First-principles data

PBEsol+DMFT gives the (010) surface of orthorhombic NbFeP (Pnma, orthorhombic) (d_slab = 7.1 Å) a largest lasting magnetic moment of any d shell in the paramagnetic regime of 1.076 μB, a largest equal-time local magnetic moment of any d shell of 2.015 μB and a quasiparticle mass renormalization of 1.784. PBEsol+DMFT predicts that Mn2ZnC (R-3m) has a largest lasting magnetic moment of any d shell in the paramagnetic regime of 1.886 μB and a largest equal-time local magnetic moment of any d shell of 2.581 μB. PBEsol+DMFT gives neutral antisite iron on the iodine sublattice in cubic K2FeO6I (Fm-3m, cubic) (40 atoms per supercell) (remark: not the ground state) a largest lasting magnetic moment of any d shell in the paramagnetic regime of 4.561 μB and a largest equal-time local magnetic moment of any d shell of 4.612 μB. PBEsol+DMFT gives MgPt4Ni2Pd2 (Imm2) a largest lasting magnetic moment of any d shell in the paramagnetic regime of 0.383 μB, a largest equal-time local magnetic moment of any d shell of 1.038 μB and a quasiparticle mass renormalization of 1.541. PBEsol+DMFT predicts that a neutral Fe-on-Mn antisite in MnFeAl2 (I-4m2) (36-atom cell) has a largest lasting magnetic moment of any d shell in the paramagnetic regime of 2.761 μB and a largest equal-time local magnetic moment of any d shell of 3.097 μB. PBEsol+DMFT gives a neutral gallium vacancy defect in tetragonal CrCo2GaC (P4/mmm, tetragonal) (30 atoms per supercell) a largest lasting magnetic moment of any d shell in the paramagnetic regime of 2.004 μB and a largest equal-time local magnetic moment of any d shell of 2.673 μB. PBEsol+DMFT gives monoclinic Ta2Fe7NiRh2 (Pm, monoclinic) (far configuration) a largest lasting magnetic moment of any d shell in the paramagnetic regime of 1.259 μB and a largest equal-time local magnetic moment of any d shell of 2.098 μB. PBEsol+DMFT predicts that FePt3 (P4/mmm) has a largest lasting magnetic moment of any d shell in the paramagnetic regime of 2.915 μB and a largest equal-time local magnetic moment of any d shell of 3.053 μB.